* SrHfZn2Cd2Sb4 (P2/m): LAK (remark: doubtful: it includes the strain energy of another functional's geometry) SrHfZn4Sb4–SrHfCd4Sb4 mixing energy (P2/m endmembers as reference) 3.819 meV atom⁻¹